Computed values

Si adatom on Si-terminated W5Si3-type W5Si3(110), lowest-energy surface reconstruction found within the (1×1) cell by PBEsol (remark: not checked against measurements) -> effective formation energy, measured from the perfectly stoichiometric bulk crystal at 300 °C 0.92 eV
fluorinated α-Al2O3(0001) with a bridging F coverage of 15.3 per nm², in which 4.4 O per nm² have been replaced by 2 F each, reaction O(surface) + F2(g) → 2 F(surface) + 1/2 O2(g), 1.37 nm² slab cell by HSE06//r2SCAN+rVV10 (remark: not checked against measurements; a rebuilt layer, which a real surface needn't reach) -> avg. reaction energy, zero to current coverage -3.81 eV
gas-phase reaction TiH4 + NH3 → TiH3(NH2) + H2 by ωB97M(2)//PBE0-D3(BJ) (remark: not checked against measurements) -> reaction enthalpy ΔHr at T = 298 K -139.0 kJ/mol
Ca vacancy on Al-terminated I4/mmm Al4Ca(112), unreconstructed surface, lowest-energy termination by PBEsol (remark: not checked against measurements) -> effective formation energy, measured from the perfectly stoichiometric bulk crystal at 300 °C 0.84 eV
second transition state in the aqueous oxidation of the Si-H bond of Si(GeH3)(SiH3)(OH)-H (a cluster model of SiGe) by peracetic acid, 3 further explicit waters, etchant at 1 mol/L, multistep oxidation; at this point: 2 H transfers by B3LYP-D4/C-PCM -> Si–H distance to the leaving group 1.489 Å, absolute value of the imaginary frequency 527 cm^-1
amorphous In-Ga-Zn-O (In:Ga:Zn = 1:1:2), Zn atom (neighbours O at 1.87, 1.89 and 1.90 Å; nearest metal Zn at 2.70 Å; 2.41 Å from the defect) at an O vacancy (charge +2; the missing O was bonded to 1 In, 1 Ga and 2 Zn; nearest metals Zn at 2.4 Å, In at 2.4 Å, Zn at 2.6 Å, Ga at 2.8 Å and Ga at 3.6 Å) by r2SCAN ΔSCF (remark: not checked against measurements; a learned potential made the glass; includes a lasting rearrangement of the glass; without the cell's charged background, about 0.2 eV higher per unit of positive charge) -> Zn 2p core-level binding energy shift relative to the Zn average in the defect-free film 0.92 eV
amorphous SiO2 with 4.1 × 10¹⁴ OH groups/cm², reaction O-H* + InMe3 → O-InMe2* + CH4 (first ligand exchange), A_cell = 1.45 nm² by HSE06-D3(BJ)//r2SCAN+rVV10 (remark: r2SCAN+rVV10 missed its lab check on barriers; one patch of a glass that a learned potential made) -> E(TS) − E(adsorbed reactants) 0.21 eV, ΔETS (vs. separated reactants) -0.58 eV, reverse barrier from the adsorbed products 1.38 eV
Si, substitutional vanadium atom, charge state -1, 2 unpaired electrons by HSE06 (partly with r2SCAN force constants) + T-matrix (remark: not checked against measurements; leaves out scattering by the defect's spin or reorientation; from a small supercell, whose images affect the defect strongly) -> resonance frequency for phonon scattering 3.0 THz
InGaZnO4 (space group R3m) doped with 3.1×10²¹ cm⁻³ W on 25% of the In sites, non-SOC calculation, crystal with distinct Ga and Zn layers, ordered array of charge-neutral dopants, undoped lattice constants from r2SCAN by HSE06 on r2SCAN geometries (remark: not checked against measurements) -> calculated host Eg without dopants 2.996 eV
non-crystalline SiOCN with 11 atom % H (represented by Si40O40N18C10H14), reaction Si-O + H2O → Si-OH + H-O of one molecule with one Si-O bond, at one 1.67 Å bond picked for a low product, with the attacked Si bonded to 3 O and 1 C, and the leaving O to 2 Si at an angle of 172° to the bond, at the transition state by r2SCAN+rVV10 (remark: the glass is a bond-switching model) -> Bader effective charge of the Si being attacked 3.08 e, Bader effective charge of the departing O atom -1.53 e, Bader charge on the O atom of the molecule -1.41 e, transferred-H Bader charge 0.65 e
Pca2₁ Hf0.5Zr0.5O2 with 6.25% Gd on cation sites, compensated by vacancies on 1.56% of O sites, (111) epitaxial film, -3% biaxial strain, alloy modeled by one Hf15Zr15Gd2O63 SQS by r2SCAN+rVV10 -> effective coordination number (ECN) of O 3.4, mean bond length of oxygen atoms 2.119 Å
ZnInGaO4 in #160, substitutional La on the Ga site, ordered model, q = 0, defect density 1e20 cm⁻³, orientational average by HSE06 (partly with r2SCAN force constants) + T-matrix and Boltzmann transport (remark: the same calculation in r2SCAN missed its lab check; the real, disordered material conducts heat much less well; probably a little high, from the phonon mesh) -> loss of lattice thermal conductivity (LTC) at 300 K 25 %, increase in thermal resistivity at 300 K 13 m K/kW
gas-phase ligand exchange Ir(acac)(cod) + BH3 → IrH(cod) + BH2OC(CH3)(CHC(CH3)(O)), acac: acetylacetonate, cod: 1,5-cyclooctadiene by PW6B95-D3(BJ)//ωB97X-D3(BJ) (remark: not checked against measurements) -> enthalpy change of the reaction at 298 K 8.5 kJ/mol
organosilicate glass (SiCOH) with 25% of the bridging O atoms replaced by CH2 (Si32C16O48H32 supercell), one HCl molecule, guest stationary in the most stable position of one cell, its centre 2.56 Å from the nearest atom of the empty glass, nearest guest–host pair H–O at 1.74 Å by r2SCAN+rVV10 (remark: the glass is a bond-switching model) -> net molecular charge (Bader) -0.03 e, guest molecule bond length 1.311 Å, maximum atomic displacement of the glass 0.16 Å, glass-network distortion energy ΔE_dist 0.04 eV
gaseous CF2I, name: difluoroiodomethyl radical by B2GP-PLYP-D3(BJ)//ωB97X-D3(BJ) (remark: not checked against measurements) -> vertical ionization energy 9.18 eV, E(neutral) − E(anion) with both at the neutral equilibrium geometry 0.88 eV, electron affinity E(optimized neutral) − E(optimized anion) 2.37 eV, vertical detachment energy of the anion 3.27 eV
a free-standing (101) film of 12 cation layers cut from monoclinic (P21/c) HfO2, bare by r2SCAN+rVV10 (remark: not checked against measurements; the k-mesh can miss a band edge) -> electron affinity measured from the bulk EC to the mean of the two surface vacuum levels 1.71 eV